Relaxed structures from a DFT study of Cl on O's site next to Si on Al's site in Al2O3 (R-3c)

They can include metastable forms, forms that only their symmetry keeps from distorting, and reference structures, such as a clean host or a free molecule. Many lattices were held, and may come from another functional. Learned potentials proposed many of the starting structures, and made any amorphous part.

A supercell with the defect (75 Al, 1 Cl, 113 O and 1 Si atoms, charge -1, net moment 1 μB), relaxed in HSE06:
190
Lattice="4.7596 10.9917 -4.3321 7.1393 -9.6178 -4.3321 -11.8989 -1.374 -4.3321" pbc="T T T"
O 1.03 1.233 -11.872
Al -0.036 -0.068 -11.024
Al 0.001 -2.776 -10.585
Al 2.432 1.319 -10.594
Al -2.464 1.365 -10.491
O -3.086 -5.372 -9.765
O -3.11 -2.86 -9.751
O -0.918 -4.128 -9.745
O 1.652 -2.866 -9.749
O -0.73 -1.318 -9.735
O 4.033 -1.272 -9.743
O -3.352 -0.021 -9.714
O 1.453 -0.023 -9.727
O 6.216 -0.008 -9.749
O -0.823 1.128 -9.673
O 4.056 1.245 -9.748
O 1.825 2.847 -9.696
O -3.16 2.87 -9.667
O -1.012 4.282 -9.674
O -3.17 5.41 -9.739
Al 0 2.765 -9.245
Al -4.754 -5.584 -8.956
Al 0.012 -5.491 -8.9
Al -2.383 -1.389 -8.893
Al 2.376 -1.384 -8.902
Al 7.134 -1.374 -8.902
Al -4.793 2.749 -8.872
Al 4.746 2.741 -8.897
Al -2.385 6.866 -8.9
Al -2.395 -4.132 -8.421
Al 2.396 -4.131 -8.424
Al -4.77 -0.001 -8.403
Al -0.001 0.003 -8.387
Al 4.751 -0.014 -8.428
Al 9.503 -0.017 -8.414
Al -2.391 4.122 -8.377
Al 2.377 4.124 -8.395
Al -4.757 8.266 -8.425
O 5.466 -4.205 -7.659
O -1.638 -8.349 -7.595
O 0.744 -6.757 -7.584
O -3.869 -6.589 -7.558
O -6.205 -5.532 -7.592
O -1.413 -5.472 -7.576
O 3.308 -5.506 -7.578
O -4.037 -4.187 -7.578
O 0.748 -4.227 -7.58
O -6.414 -2.64 -7.582
O -1.657 -2.647 -7.578
O 3.108 -2.64 -7.585
O 7.866 -2.635 -7.59
O -3.842 -1.37 -7.572
O 0.922 -1.385 -7.577
O 5.678 -1.379 -7.584
O 10.437 -1.382 -7.586
O -6.408 -0.121 -7.573
O -1.662 -0.137 -7.559
O 3.108 -0.123 -7.588
O 7.848 -0.127 -7.57
O -4.046 1.481 -7.56
O 0.742 1.477 -7.603
O 5.453 1.469 -7.573
O -1.478 2.74 -7.596
O -6.217 2.755 -7.574
O 3.315 2.753 -7.565
O -4.047 4.02 -7.553
O 0.724 4.028 -7.617
O 5.458 4.017 -7.57
O -6.41 5.605 -7.58
O -1.675 5.631 -7.561
O 3.111 5.619 -7.577
O -3.846 6.884 -7.581
O 0.922 6.884 -7.587
O -6.423 8.118 -7.587
O -1.642 8.133 -7.585
O -3.98 9.711 -7.587
O 10.169 1.453 -7.521
O 7.879 2.71 -7.543
O 9.902 3.966 -7.483
Si -4.743 -8.196 -7.396
Al 4.765 -2.762 -6.751
Al -0.001 -2.748 -6.751
Al 2.371 1.37 -6.756
Al 0.002 5.495 -6.764
Al 2.384 -6.877 -6.736
Al -7.217 -6.828 -6.688
Al -2.273 -6.844 -6.697
Al -4.763 -2.729 -6.742
Al 9.514 -2.748 -6.738
Al 7.067 1.325 -6.708
Al -7.134 1.37 -6.747
Al -2.379 1.38 -6.743
Al -4.758 5.507 -6.733
Al 4.744 5.502 -6.73
Al -2.359 9.605 -6.747
Al 0.001 2.754 -6.379
Al 2.361 -9.62 -6.261
Al 0.03 -5.471 -6.26
Al 4.766 -5.506 -6.278
Al -4.737 -5.433 -6.258
Al -7.13 -1.364 -6.253
Al -2.38 -1.372 -6.252
Al 2.388 -1.384 -6.265
Al 7.135 -1.395 -6.253
Al -9.456 2.773 -6.288
Al -2.379 6.869 -6.255
Al 2.379 6.878 -6.263
Al 7.099 6.877 -6.253
Al 4.739 2.748 -6.247
Al -4.755 2.754 -6.24
O 6.411 -5.489 -5.609
O -10.315 1.382 -5.593
O -10.216 -1.51 -5.452
O -0.922 1.381 -5.452
O 1.649 2.636 -5.453
O -0.721 4.238 -5.456
O 3.987 -9.744 -5.386
O 1.628 -8.131 -5.418
O 3.783 -6.87 -5.399
O -0.87 -6.836 -5.408
O -3.087 -5.594 -5.387
O 1.647 -5.59 -5.407
O -5.492 -3.981 -5.415
O -0.726 -4 -5.418
O 4.03 -4.016 -5.428
O -8.044 -2.753 -5.426
O 1.463 -2.758 -5.427
O 6.22 -2.754 -5.417
O -3.298 -2.737 -5.407
O -5.481 -1.473 -5.413
O -0.717 -1.488 -5.428
O 4.032 -1.497 -5.421
O -7.855 0.117 -5.423
O -3.103 0.114 -5.408
O 1.661 0.102 -5.439
O 6.391 0.091 -5.41
O -5.671 1.374 -5.41
O 3.833 1.359 -5.422
O -7.831 2.647 -5.425
O -3.108 2.637 -5.41
O 6.372 2.626 -5.381
O -5.485 4.237 -5.405
O 4.026 4.248 -5.425
O -3.308 5.495 -5.421
O 1.464 5.512 -5.444
O 6.197 5.498 -5.404
O -0.72 6.772 -5.43
O 4.027 6.762 -5.414
O 1.648 8.359 -5.415
O 6.405 8.363 -5.42
O 3.84 9.578 -5.445
Cl 6.429 -8.186 -5.291
Al -2.378 -4.115 -4.566
Al 2.392 -4.108 -4.573
Al -4.746 0.009 -4.569
Al 0.009 0.029 -4.645
Al 4.746 -0.014 -4.572
Al -9.56 0.065 -4.635
Al -2.356 4.121 -4.589
Al 2.375 4.124 -4.611
Al 4.759 8.236 -4.566
Al 4.477 -8.258 -4.406
Al 2.305 -6.828 -4.079
Al 0 -2.763 -4.119
Al 4.793 -2.768 -4.108
Al -4.759 -2.741 -4.097
Al -7.133 1.371 -4.102
Al -2.354 1.378 -4.095
Al 2.385 1.387 -4.108
Al -0.005 5.513 -4.131
Al 4.756 5.499 -4.092
O -1.649 -2.857 -3.256
O 3.13 -2.868 -3.263
O 0.792 -1.314 -3.302
O -1.438 -0.047 -3.291
O 3.313 0.002 -3.26
O 0.732 1.243 -3.294
O -1.626 2.858 -3.272
O 3.16 2.878 -3.319
O 0.971 4.174 -3.333
O 3.127 5.403 -3.254
O 3.052 -5.362 -3.232
O 0.906 -4.114 -3.245
O -4.031 -1.26 -3.245
O -6.205 0.002 -3.25
O -4.012 1.257 -3.24
Al -2.388 -1.377 -2.408
Al 2.449 -1.394 -2.416
Al 0.102 2.895 -2.417
Al 0.094 -0.192 -2.077
